According to rVV10, Sb<sub>Hf</sub> in TiHf<sub>2</sub>Se<sub>4</sub>Te<sub>2</sub> (space group C2/m) (site fraction 1/6) has an average DOS within approximately ±0.4 eV of the Fermi level of 0.336 states/eV per atom.
At the rVV10 level, V substituting for Sn (site 2 of 2) in Sn4GeSe10 (space group P-3m1) (1 in 12) shows an average DOS within approximately ±0.4 eV of the Fermi level of 0.330 states/eV per atom.